DFT results

BN (boron nitride), nanosheet, strained +2.4% along both in-plane axes
functional: HSE06
computed band gap: 5.67 eV

trigonal Cr<sub>2</sub>NaK<sub>3</sub>O<sub>8</sub> (space group P-3m1), under 6 GPa
functional: revPBE
computed band gap: 2.92 eV

CaGe2 (space group I4/mmm)
functional: PBE+D3
computed band gap: 0.00 eV

ScTaGa2As2 (space group F222)
functional: PBE
computed band gap: 0.00 eV

β-Si3N4 (space group P63/m)
functional: HSE06@PBE
computed band gap: 5.79 eV
experiment: Si3N4 (amorphous): band gap 5.0 eV (298 K)

CeLaZn4 (space group Imm2), +1.5% biaxial strain in the (001) plane
functional: PBEsol
computed band gap: 0.00 eV

orthorhombic ZnPbF<sub>4</sub> (space group Cmc2<sub>1</sub>)
functional: r2SCAN+rVV10
computed band gap: 4.99 eV

orthorhombic Nb<sub>2</sub>O<sub>5</sub> (niobium pentoxide) (space group Pmmn)
functional: GLLB-SC
computed band gap: 4.44 eV
experiment: Nb2O5 (phase not stated): band gap 3.4 eV (approximate)